{"formula": "hafnium nitride (100) [Fm-3m] deposited on potassium oxide (111) [Fm-3m]", "xc": "r²SCAN+rVV10", "shortest distance across [Å]": 3.03, "interface dipole [eV]": 0.839}
{"formula": "aluminum phosphide (110) [F-43m] on top of copper cadmium tin sulfide (103) [I-42m], coincidence cell 3", "xc": "r²SCAN+rVV10 with HSE06 band edges", "valence offset (film less substrate) [eV]": -0.131, "conduction offset (film less substrate) [eV]": 1.06}
{"formula": "zirconium(10-11) [P63/mmc]/RbTbS2(10-14) [R-3m] stack", "xc": "r²SCAN+rVV10 with HSE06 band edges", "remark": "this method failed a lab check: a barrier's change between two metals on one substrate; 4f levels left out", "electron barrier [eV]": 0.442, "hole barrier [eV]": 2.68}
{"formula": "SiGe(110) [F-43m] on top of calcium titanate (001) [Pnma]", "xc": "r²SCAN+rVV10 with HSE06 band edges", "valence offset (film less substrate) [eV]": 3.85, "conduction offset (film less substrate) [eV]": 0.931}
{"formula": "thorium(111) [Fm-3m] deposited on RbPrSe2(10-14) [R-3m]", "xc": "r²SCAN+rVV10", "shortest distance across [Å]": 3.04, "interface dipole [eV]": 0.851}
{"formula": "rubidium bromide (100) [Fm-3m] on top of cesium lead fluoride (100) [Pm-3m]", "xc": "r²SCAN+rVV10 with HSE06 band edges", "valence offset (film less substrate) [eV]": -1.54, "conduction offset (film less substrate) [eV]": 1.06}
{"formula": "β-(In0.125Ga0.875)2O3/β-Ga2O3 on β-Al0.5In0.5GaO3(010)", "xc": "a dielectric-dependent hybrid with spin–orbit coupling", "electron barrier from the first layer into the second [eV]": 0.166, "calculated first layer's gap [eV]": 4.71, "calculated second layer's gap [eV]": 4.80}
{"formula": "Fm-3m PbF2(111) on F-43m GaAs(111)A, fit 3", "xc": "r²SCAN+rVV10 with HSE06 band edges", "valence offset (film less substrate) [eV]": -3.99, "conduction offset (film less substrate) [eV]": 0.133}
{"formula": "a-Al2O3/CoSc interface", "xc": "r2SCAN", "remark": "a learned potential made the glass; this method failed a lab check: effective work function on HfO₂", "effective work function [eV]": 3.45}
{"formula": "bismuth oxyiodide (001) [P4/nmm] deposited on zirconium silicate (110) [I41/amd]", "xc": "r²SCAN+rVV10", "work of separation [J/m²]": 0.194, "shortest distance across [Å]": 3.28, "interface dipole [eV]": 0.0221}
{"formula": "ScAl3N4(010) [Cm] [wurtzite (11-20)] deposited on tin dioxide (101) [P42/mnm]", "xc": "r²SCAN+rVV10", "work of separation [J/m²]": 2.28, "shortest distance across [Å]": 1.71, "interface dipole [eV]": -2.36}
{"formula": "nickel tungstate (120) [P2/c] deposited on tantalum oxynitride (100) [P21/c]", "xc": "r²SCAN+rVV10", "work of separation [J/m²]": 1.18, "shortest distance across [Å]": 1.99, "interface dipole [eV]": 0.384}
{"formula": "Pnma LaGaO3(100) on I-42d CuGaSe2(110)", "xc": "r²SCAN+rVV10", "work of separation [J/m²]": 1.25, "shortest distance across [Å]": 1.89, "interface dipole [eV]": -1.40}
{"formula": "Ti5Te4(110) [I4/m] deposited on tin disulfide (0001) [P-3m1]", "xc": "r²SCAN+rVV10", "shortest distance across [Å]": 2.54, "interface dipole [eV]": -1.50}
{"formula": "monolayer GaSe on Cd(0001)", "xc": "r²SCAN+rVV10", "unrelaxed work of separation [J/m²]": 0.338, "spacing [Å]": 3.42, "work function of the contact [eV]": 3.88, "change of vacuum level on adding the sheet [eV]": -0.0441}
{"formula": "silver(111) [Fm-3m] deposited on lithium phosphide (10-10) [P63/mmc]", "xc": "r²SCAN+rVV10", "remark": "this method failed a lab check: work of separation", "work of separation [J/m²]": 0.763}
{"formula": "Fm-3m Au(111) on Fm-3m SrS(100)", "xc": "r²SCAN+rVV10 with HSE06 band edges", "remark": "this method failed a lab check: a barrier's change between two metals on one substrate", "electron barrier [eV]": 1.39, "hole barrier [eV]": 2.02}
{"formula": "palladium monogermanide (011) [Pnma] deposited on vanadium(100) [Im-3m], coincidence cell 2", "xc": "r²SCAN+rVV10", "work of separation [J/m²]": 3.68, "shortest distance across [Å]": 2.45, "contact potential [eV]": 0.764}
{"formula": "Zr5Al3C(10-10) [P63/mcm]/silver aluminum sulfide (101) [I-42d] stack", "xc": "r²SCAN+rVV10 with HSE06 band edges", "remark": "this method failed a lab check: a barrier's change between two metals on one substrate", "electron barrier [eV]": 0.984, "hole barrier [eV]": 2.21}
{"formula": "tin(100) [I41/amd] deposited on antimony telluride (0001) [R-3m], coincidence cell 2", "xc": "r²SCAN+rVV10", "remark": "this method failed a lab check: work of separation", "work of separation [J/m²]": 0.449}
{"formula": "hafnium oxide (−111) (baddeleyite structure)–silver(001) interface", "xc": "r²SCAN+rVV10", "spacing [Å]": 1.94}
{"formula": "W(110) on YF3(001) (β-YF3 structure)", "xc": "r²SCAN+rVV10", "remark": "this method failed a lab check: a work of adhesion's change between two substrates", "work of separation [J/m²]": 0.920, "work of adhesion (at most twice the metal's surface energy) [J/m²]": 0.922, "contact angle [degrees]": 140}
{"formula": "lanthanum indate (100) [Pnma] on top of tin dioxide (100) [P42/mnm]", "xc": "r²SCAN+rVV10 with HSE06 band edges", "valence offset (film less substrate) [eV]": 0.120, "conduction offset (film less substrate) [eV]": 1.62}
{"formula": "nickel disilicide (110) [Fm-3m] deposited on molybdenum ditelluride (0001) [P63/mmc]", "xc": "r²SCAN+rVV10", "shortest distance across [Å]": 3.19, "interface dipole [eV]": 0.189}